Within DFT-r2SCAN, the Co-Pt-Ga compound CoPt6Ga (P4/mmm) is found to have a Bader partial charge averaged over Co sites of 0.82 e, a Bader partial charge averaged over Pt sites of -0.30 e and a Bader partial charge averaged over Ga sites of 0.99 e.